Within r2SCAN, Nb5Mo (space group P4/mmm) is found to have an electronic density of states near the Fermi level (within about 0.4 eV) of 1.164 states/eV per atom.
Within HSE06, an oxygen substitutional on carbon (next to 6 V) in Nb₅V₃C₃N₅ (space group #156) (dopant: O, 11.1%) is found to have an electronic density of states near the Fermi level (within about 0.4 eV) of 0.330 states/eV per atom.
ScZrBi (space group #139) was studied in BEEF-vdW, where its electronic density of states near the Fermi level (within about 0.4 eV) equals 0.987 states/eV per atom.
Within AM05, a rhenium substitutional on molybdenum in Ti₂MoPd (space group #123) (on 1 of 8 sublattice sites) is found to have an electronic density of states near the Fermi level (within about 0.4 eV) of 0.758 states/eV per atom.
An aluminum substitutional on cobalt in Ir₂CoPt (space group #99) (on 1 of 8 sublattice sites) was studied in r2SCAN, where its electronic density of states near the Fermi level (within about 0.4 eV) equals 0.947 states/eV per atom, its spin polarisation in the vicinity of the Fermi level equals -11.17 %, its net spin magnetisation per cell equals 12.31 μ_B and its largest local magnetic moment (spin contribution) equals 2.018 μ_B.
Neutral niobium on the tantalum site (site 1 of 2) in Ti₄Ta₃NbC₈ (space group #2) (supercell of 32 atoms) was studied in HSE06, where its electronic density of states near the Fermi level (within about 0.4 eV) equals 0.244 states/eV per atom.
MgFe3C (space group Pm-3m) was studied in MS1 (remark: doubtful: the run may have ended in a false, metastable or unconverged electronic or spin state), where its electronic density of states near the Fermi level (within about 0.4 eV) equals 0.418 states/eV per atom, its spin polarisation in the vicinity of the Fermi level equals 27.63 % and its largest local magnetic moment (spin contribution) equals 0.867 μ_B.
Within r2SCAN, WMo₄N₅ (space group #187) is found to have an electronic density of states near the Fermi level (within about 0.4 eV) of 0.559 states/eV per atom.
A tantalum substitutional on tungsten (site 1 of 2) in W₂TiMoTe₈ (space group #156) (on 1 of 6 sublattice sites) was studied in BEEF-vdW, where its electronic density of states near the Fermi level (within about 0.4 eV) equals 0.384 states/eV per atom.
Within r2SCAN, a germanium substitutional on silicon (next to 6 Fe, 1 Mn and 6 Si) in MnFe₃Si₄ (space group #146) (on 1 of 16 sublattice sites) is found to have an electronic density of states near the Fermi level (within about 0.4 eV) of 0.514 states/eV per atom, a spin polarisation in the vicinity of the Fermi level of -53.90 %, a net spin magnetisation per cell of 21.02 μ_B and a largest local magnetic moment (spin contribution) of 2.413 μ_B.
A germanium substitutional on gallium (site 3 of 3) in Sr₂Ga₃ (space group #15) (on 1 of 18 sublattice sites) was studied in PBEsol, where its electronic density of states near the Fermi level (within about 0.4 eV) equals 0.571 states/eV per atom.
Within HSE06, a neutral germanium-site vacancy (site 7 of 13) in Sn₃Ge₁₃ (space group #8) (supercell of 48 atoms) (remark: doubtful: a label or description may not fit the structure that was computed) is found to have an electronic density of states near the Fermi level (within about 0.4 eV) of 0.134 states/eV per atom.
Within r2SCAN, a silver substitutional on magnesium in MgCuIn₄ (space group #140) (on 1 of 4 sublattice sites) (remark: doubtful) is found to have an electronic density of states near the Fermi level (within about 0.4 eV) of 0.304 states/eV per atom.
Within PBEsol, PtRh₂CoAl₄ (space group #12) (remark: doubtful: the cells may differ in a second way, such as a distortion that only some of them made, so their differences needn't come from the stated change) is found to have an electronic density of states near the Fermi level (within about 0.4 eV) of 0.345 states/eV per atom.
Within LDA, Sn₅Ge₇ (space group #3) is found to have an electronic density of states near the Fermi level (within about 0.4 eV) of 0.099 states/eV per atom.
Within PBEsol, a manganese substitutional on iron (next to 8 Fe) in Fe₅Si₃ (space group #229) (dopant: Mn, 20%) is found to have an electronic density of states near the Fermi level (within about 0.4 eV) of 0.442 states/eV per atom, a spin polarisation in the vicinity of the Fermi level of 65.27 %, a net spin magnetisation per cell of 3 μ_B and a largest local magnetic moment (spin contribution) of 2.486 μ_B.
Within SOGGA11, Sc6As2PSb3 (space group C2/m) is found to have an electronic density of states near the Fermi level (within about 0.4 eV) of 0.228 states/eV per atom and a mixing enthalpy with respect to R3̄m Sc₂AsSb and R3̄m Sc₂PSb of 1.638 meV atom⁻¹.
PtBiSe (space group P213) was studied in r2SCAN, where its electronic density of states near the Fermi level (within about 0.4 eV) equals 0.413 states/eV per atom.
A neutral iodine-site vacancy (site 3 of 3) in ZrI₂Cl (space group #38) (supercell of 32 atoms) was studied in rVV10, where its electronic density of states near the Fermi level (within about 0.4 eV) equals 0.708 states/eV per atom.
An indium substitutional on zinc in Ta₄ZnC₂P (space group #187) (on 1 of 4 sublattice sites) was studied in r2SCAN, where its electronic density of states near the Fermi level (within about 0.4 eV) equals 0.318 states/eV per atom.
Within PBEsol, a sulfur substitutional on fluorine in HfTiF₆ (space group #225) (on 1 of 24 sublattice sites) is found to have an electronic density of states near the Fermi level (within about 0.4 eV) of 0.467 states/eV per atom, a spin polarisation in the vicinity of the Fermi level of 98.97 %, a net spin magnetisation per cell of 7 μ_B and a largest local magnetic moment (spin contribution) of 1.245 μ_B.
Within r2SCAN, 1T-PdSe₂ is found to have an electronic density of states near the Fermi level (within about 0.4 eV) of 0.372 states/eV per atom.
Within LAK, neutral interstitial germanium in Zr₅TaGe₄ (space group #83) (supercell of 30 atoms) is found to have an electronic density of states near the Fermi level (within about 0.4 eV) of 0.464 states/eV per atom.
Within r2SCAN, neutral nitrogen at an interstitial site in IrCu₂Al₃ (space group #123) (supercell of 24 atoms) is found to have an electronic density of states near the Fermi level (within about 0.4 eV) of 0.259 states/eV per atom.
Within PBEsol, a rhodium substitutional on platinum in orthorhombic PtSi (dopant: Rh, 25%) is found to have an electronic density of states near the Fermi level (within about 0.4 eV) of 0.227 states/eV per atom.
Ti₃Pt₅ (space group #123) was studied in rSCAN, where its electronic density of states near the Fermi level (within about 0.4 eV) equals 0.536 states/eV per atom.
CeRhP (space group #109) was studied in PBEsol, where its electronic density of states near the Fermi level (within about 0.4 eV) equals 2.243 states/eV per atom.
Within HSE06, Hf3Co2Zn3 (space group P31m) is found to have an electronic density of states near the Fermi level (within about 0.4 eV) of 0.508 states/eV per atom.
Within r2SCAN, an antimony substitutional on tin in CrSnO₂ (space group #194) (on 1 of 8 sublattice sites) is found to have an electronic density of states near the Fermi level (within about 0.4 eV) of 0.107 states/eV per atom, a spin polarisation in the vicinity of the Fermi level of 4.36 %, a net spin magnetisation per cell of 23.79 μ_B and a largest local magnetic moment (spin contribution) of 2.634 μ_B.
A hafnium substitutional on zirconium (next to 12 Cr and 4 Zr) in Zr₃Cr₈Al (space group #156) (on 1 of 9 sublattice sites) was studied in r2SCAN, where its electronic density of states near the Fermi level (within about 0.4 eV) equals 0.937 states/eV per atom.
A neutral calcium-site vacancy in SrCaIr₂Si₂ (space group #99) (supercell of 24 atoms) was studied in optB88-vdW, where its electronic density of states near the Fermi level (within about 0.4 eV) equals 0.486 states/eV per atom.
Within BEEF-vdW, a palladium substitutional on copper (site 1 of 7) in Ni₅Cu₇ (space group #156) (dopant: Pd, 4.76%) is found to have an electronic density of states near the Fermi level (within about 0.4 eV) of 0.929 states/eV per atom, a spin polarisation in the vicinity of the Fermi level of -32.59 %, a net spin magnetisation per cell of 5.147 μ_B and a largest local magnetic moment (spin contribution) of 0.568 μ_B.